Compound  Space group  System  Method  Result
rubidium hydride  Fm-3m, No. 225  with the lattice vectors of KH  GW (G0W0@PBE)  computed smallest direct gap 5.003 eV
TiNbO4  Pmma  -0.75% uniaxial strain along [010]  DFT-PBEsol  volume 17.9 Å³/atom